First-principles data

Q: What does LDA give for the ruthenium copper oxide RuCu2O5 (I4mm, tetragonal) (-2.4% equibiaxial strain in (001), other strain components zero)?
A: The theoretical E_gap is 0.00 eV.

Task: estimate the PBEsol result for SnSi4O9 (C2, monoclinic) (under 4.5 GPa).
Answer: volume per atom 10.8 Å^3/atom